Calculated properties

## hexagonal ScAuGa (P63mc, No. 186), under biaxial strain of +1.6% in the (0001) plane
DFT (PBE) results
relative change in the (0001) interplanar spacing: -2.009 %